Simulation summary

compound  symmetry  case  theory  result
CoTl$_2$GeO$_6$  #146  point defect $\mathrm{Pb_{Ge}}$, 1/4 substitution  r²SCAN  length of lattice vector a 5.451 Å; cell parameter along the c axis 13.83 Å; average distance from the dopant site to its 6 nearest neighbors 2.171 Å; relative variation of the volume per atom 4.247 %
YNiZn$_3$  #11  -  PBEsol  length of lattice vector a 6.236 Å; unit cell dimension b 4.023 Å; cell parameter along the c axis 6.687 Å; ρ$_{calc}$ 6.986 g/cm3; average nearest-neighbor distance 2.476 Å; conventional unit cell angle β 103.1 deg
AlP3  -  (10-11) film, about 10 Å thick  PBEsol  length of lattice vector a 7.091 Å; unit cell dimension b 7.323 Å; average nearest-neighbor distance 2.274 Å; vertical height h between the lowest and highest atoms 7.528 Å
HfTaW$_2$Si$_2$  #42  -  r²SCAN  length of lattice vector a 5.057 Å; unit cell dimension b 8.725 Å; cell parameter along the c axis 8.492 Å